Calculated properties

crystal  functional  result
Imma BaAg2(011) on Pm-3m CuAu3(111)  r2SCAN+rVV10  separation work 1.78 J m⁻²; closest atomic contact across the interface 2.64 Å; work function difference (BaAg2 minus CuAu3) -2.81 eV
RbTbSe2(10-14) on InP(110)  r2SCAN+rVV10  separation work 0.649 J m⁻²; closest atomic contact across the interface 2.72 Å; dipole-induced potential shift at the interface -1.15 eV
bilayer with GeH on top of antimonene  HSE06 with r2SCAN's spin-orbit shift  calculated band gap E_g of antimonene 1.47 eV; calculated band gap E_g of GeH 1.95 eV
In0.3125Ga0.6875P/In0.3125Al0.6875As0.5P0.5 heterojunction on a (001) GaAs substrate  HSE06 + spin-orbit coupling  conduction band offset E_c(In0.3125Al0.6875As0.5P0.5) − E_c(In0.3125Ga0.6875P) -0.0754 eV; valence band offset E_v(In0.3125Ga0.6875P) − E_v(In0.3125Al0.6875As0.5P0.5) 0.0979 eV; calculated band gap E_g of In0.3125Ga0.6875P 1.96 eV; calculated band gap E_g of In0.3125Al0.6875As0.5P0.5 1.98 eV